Formula, Symmetry, System, Method, Remark, Result
tetragonal Ti2GeO6, P4_2/mnm, -, DFT-PBEsol, -, theoretical largest energy gap near the Fermi level 1.287 eV; theoretical energy gap between occupied and unoccupied states 1.287 eV
triclinic Sc6P2As3Sb, P-1, "Si-for-As substitution (site 1 of 2), substituted fraction x = 1/9", DFT-r2SCAN, -, D(E) averaged from about 0.4 eV below to about 0.4 eV above EF 0.160 states/eV per atom
(110)-oriented tetragonal Co4Ga3Al surface, P4/mmm, 6.0 Å thick film, SevenNet-0 (machine-learned potential), -, surface energy per unit area 1.64 J/m2
monoclinic Sr3Rh4Zn2, C2/m, -, rev-vdW-DF2, doubtful: it includes the strain energy of another functional's geometry, formation enthalpy -0.34 eV atom⁻¹
monoclinic InAl5As6, C2, "neutral vacant In site, 48-atom cell, chemical potentials of the pure elements", PET-OMat-S (machine-learned potential), -, formation enthalpy 3.42 eV
monoclinic BaRh2Si2, P2_1/c, -, PET-OMAD-S (machine-learned potential), -, formation enthalpy -0.89 eV atom⁻¹
Ba3Ag2Sn2, C2/m, -, DFT (LDA), -, D(E) averaged from about 0.2 eV below to about 0.2 eV above EF 0.588 states/eV per atom
rhombohedral MgZn6S7, R3m, "As-for-S substitution (site 7 of 7), substituted fraction x = 1/21", DFT (LDA), "doubtful: the moment doesn't fit the electron count, so bands are partly filled on this k-mesh", total spin magnetic moment of the cell 0.878 Bohr magnetons; maximum local spin moment 0.489 Bohr magnetons
orthorhombic HgZnS2, Pmc2_1, -, DFT-PBEsol, -, "speed of sound (shear waves, polycrystal) 1.937 km s⁻¹; θD from the mean sound velocity 231.1 K"
orthorhombic LaCu2Au, Cmcm, -, BEEF-vdW, -, V/N 21.1 Å³/atom
monoclinic Bi5SbS4Te5, Cm, "2D slab, 2L", rVV10, -, VBM depth below vacuum 5.70 eV
orthorhombic Ba2CuO3, Immm, "S-for-O substitution (next to 2 Cu), substituted fraction x = 1/15", DFT (LDA), doubtful: it includes the strain energy of another functional's geometry, energy of substitution 2.74 eV
SrMn2F6, C2/m, -, r²SCAN+rVV10, not the ground state, CBM effective mass 0.57 m_e
KRuO3, R-3m, "Fe substituting for Ru, 1 in 8", DFT-PBEsol, doubtful, energy of substitution -0.60 eV
B6P5Sb, Cm, "Ge substituting for P (site 4 of 5), 1 in 10", PBEsol+D3, doubtful: it includes the strain energy of another functional's geometry, energy of substitution 1.81 eV
Cd2HgTe3, Cc, "(010) surface, 20.7 Å film", DFT-HSE06, -, EA 4.26 eV